gaseous SrH⁺, singlet, cation of: strontium monohydride
functional: ωB97X-D3(BJ)
zero point energy (ZPE): 0.089 eV
harmonic wave number ν̃_harm: 1442 1/cm

gaseous BBr3(thf), name: tribromo(tetrahydrofuran)boron
functional: ωB97X-D3(BJ)
zero point energy (ZPE): 3.472 eV

gaseous SiBrI2, name: bromodiiodosilyl radical
functional: ωB97X-D3(BJ)
zero point energy (ZPE): 0.093 eV

gaseous SeO2(OH)2⁺, doublet, cation of: dihydroxodioxoselenium
functional: ωB97X-D3(BJ)
zero point energy (ZPE): 0.924 eV
harmonic wavenumber of the lowest-frequency vibration: 131 1/cm
maximum harmonic wavenumber ν̃_max: 3686 1/cm

gaseous PhNO2, name: nitrobenzene
functional: ωB97X-D3(BJ)
zero point energy (ZPE): 2.851 eV

gaseous Si(tBu)Cl3⁺, doublet, cation of: (tert-butyl)trichlorosilane
functional: ωB97X-D3(BJ)
zero point energy (ZPE): 3.436 eV

gaseous Pt(PF3)3⁺, doublet, cation of: tris(trifluorophosphine)platinum
functional: ωB97X-D3(BJ)
zero point energy (ZPE): 0.902 eV

gaseous SnF3I⁻, doublet, anion of: trifluoroiodotin
functional: ωB97X-D3(BJ)
zero point energy (ZPE): 0.148 eV
harmonic wavenumber of the lowest-frequency vibration: 47 1/cm
maximum harmonic wavenumber ν̃_max: 560 1/cm

gaseous SiCl(OEt), name: chloro(ethoxo)silicon
functional: ωB97X-D3(BJ)
zero point energy (ZPE): 1.994 eV

gaseous SiCl2(NMe3)⁺, doublet, cation of: dichloro(trimethylamine)silicon
functional: ωB97X-D3(BJ)
zero point energy (ZPE): 3.516 eV

gaseous Ti(MeCp)F3, name: trifluoro(methylcyclopentadienyl)titanium
functional: ωB97X-D3(BJ)
zero point energy (ZPE): 3.287 eV

gaseous OsO2F⁺, singlet, cation of: fluorodioxoosmium
functional: ωB97X-D3(BJ)
zero point energy (ZPE): 0.232 eV

gaseous ZrCl2(OMe)2⁻, doublet, anion of: dichlorodimethoxozirconium
functional: ωB97X-D3(BJ)
zero point energy (ZPE): 2.290 eV

gaseous AlCl3(NCMe)⁺, doublet, cation of: (acetonitrile)trichloroaluminium
functional: ωB97X-D3(BJ)
zero point energy (ZPE): 1.426 eV

gaseous GaMe2(CH2SiMe3)⁻, doublet, anion of: dimethyl(trimethylsilylmethyl)gallium
functional: ωB97X-D3(BJ)
remark: the ion is at best metastable
zero point energy (ZPE): 5.661 eV

gaseous HI⁺, doublet, cation of: hydrogen iodide
functional: ωB97X-D3(BJ)
zero point energy (ZPE): 0.142 eV
harmonic wave number ν̃_harm: 2288 1/cm

gaseous NbO2Cl, name: chlorodioxoniobium
functional: ωB97X-D3(BJ)
zero point energy (ZPE): 0.195 eV

gaseous IrMe(CO)3⁺, doublet, cation of: tricarbonyl(methyl)iridium
functional: ωB97X-D3(BJ)
zero point energy (ZPE): 1.693 eV

gaseous Ag(PH3)⁻, singlet, in loosely held pieces, anion of: (phosphine)silver
functional: ωB97X-D3(BJ)
zero point energy (ZPE): 0.669 eV
harmonic wavenumber of the lowest-frequency vibration: 46 1/cm
maximum harmonic wavenumber ν̃_max: 2446 1/cm

gaseous BCl⁻, doublet, anion of: boron monochloride
functional: ωB97X-D3(BJ)
remark: more diffuse functions might bind the anion more; the ion is at best metastable
zero point energy (ZPE): 0.032 eV
harmonic wave number ν̃_harm: 519 1/cm

gaseous Fe(CO)4(PH3)⁺, doublet, cation of: tetracarbonyl(phosphine)iron
functional: ωB97X-D3(BJ)
zero point energy (ZPE): 1.691 eV

gaseous BCl3(py)⁻, doublet, anion of: trichloro(pyridine)boron
functional: ωB97X-D3(BJ)
zero point energy (ZPE): 2.630 eV

gaseous GeHI, name: iodogermylene
functional: ωB97X-D3(BJ)
zero point energy (ZPE): 0.181 eV

gaseous Zn(Me-amd)2⁺, doublet, cation of: bis(N,N'-dimethylacetamidinato)zinc
functional: ωB97X-D3(BJ)
zero point energy (ZPE): 7.144 eV

gaseous BMe2(NEtMe), name: (ethylmethylamino)dimethylborane
functional: ωB97X-D3(BJ)
zero point energy (ZPE): 5.195 eV

gaseous AlMe(O2CH)⁺, singlet, cation of: (formato)(methyl)aluminium
functional: ωB97X-D3(BJ)
zero point energy (ZPE): 1.659 eV

gaseous styrene
functional: ωB97X-D3(BJ)
zero point energy (ZPE): 3.671 eV

gaseous TiCl(NMe2)⁻, doublet, anion of: chloro(dimethylamido)titanium
functional: ωB97X-D3(BJ)
remark: a ground state's spin is unsure
zero point energy (ZPE): 2.216 eV

gaseous TaF5(PH3), name: pentafluoro(phosphine)tantalum
functional: ωB97X-D3(BJ)
zero point energy (ZPE): 1.047 eV

gaseous RhMe(CO)3, name: tricarbonyl(methyl)rhodium
functional: ωB97X-D3(BJ)
zero point energy (ZPE): 1.655 eV

gaseous TeOCl2, name: dichlorooxotellurium
functional: ωB97X-D3(BJ)
zero point energy (ZPE): 0.141 eV

gaseous Ni(CO)3(thf), name: tricarbonyl(tetrahydrofuran)nickel
functional: ωB97X-D3(BJ)
zero point energy (ZPE): 3.898 eV